Computed values

Compound, Case, Theory, Remark, Oxygen K-edge photoabsorption cross section at peak 1 of 4 [Mb], "σ_peak (O K-edge, 2nd of 4 peaks) [Mb]", "σ_peak (O K-edge XAS, peak 3 of 4) [Mb]", O K-edge XAS intensity at the top of peak 4 of 4 (as a cross section) [Mb]
non-crystalline In-Zn oxide of metal composition In:Zn = 1:2, "O atom (neighbours Zn at 2.07 Å (which has 3 O), Zn at 2.07 Å (4 O), Zn at 2.11 Å (5 O), Zn at 2.13 Å (5 O), Zn at 2.32 Å (5 O); 2.67 Å from the defect) at an O vacancy (charge 0; the missing O was bonded to 4 Zn; nearest metals Zn at 1.4 Å, Zn at 1.6 Å, Zn at 1.7 Å, Zn at 2.3 Å and Zn at 3.1 Å), broadened by 1 eV, energy scale aligned to the experimental peak of ZnO", LAK with a full core hole on r2SCAN geometries, not checked against measurements; a learned potential made the glass, 1.32, 0.68, 0.50, 0.41